Calculated properties

MnS (space group #194) by PBE (remark: not the ground state) → density of states within about 0.2 eV of the Fermi level 0.667 states/eV per atom, mean Fermi velocity 3.459 10⁵ m/s, spin polarisation near the Fermi level 21.73 %, largest spin moment on one atom 3.792 μB; vs lab value: MnS (α, Fm-3m): ordered moment 5 μB (for Mn, 4.2 K)
SnO (space group Pmn21), +0.75% shear strain between [001] and [100] by PBE+D3(BJ) → mean distance to the nearest neighbour 2.153 Å, shortest distance from O to its first shell of neighbours 2.153 Å, longest distance from O to its first shell of neighbours 2.170 Å
MnO2 (space group Fm-3m) by r2SCAN (remark: doubtful: it includes the strain energy of another functional's geometry) → energy relative to the Fd-3m structure 421.2 meV/atom
Sc5Ga2N7 (space group #166) by PET-OMat-S (machine-learned potential) → lowest optical phonon at the zone centre (negative if imaginary) -147.5 cm⁻¹
La2VMoN4 (space group #187), +3% biaxial strain in the (0001) plane by PBEsol → volume 13 Å³ per atom
C14 Laves phase NbFe2, +2.25% shear strain between [0001] and [1-100] by r2SCAN → density of states within about 0.4 eV of the Fermi level 0.968 states/eV per atom, spin polarisation near the Fermi level 23.43 %, largest spin moment on one atom 2.438 μB
Heusler Co2VSi by LDA (remark: without LO-TO splitting) → highest zone-center phonon 338 cm⁻¹
RhCuAl4 (space group #123) by PET-OMat-S (machine-learned potential) → formation energy -0.4 eV per atom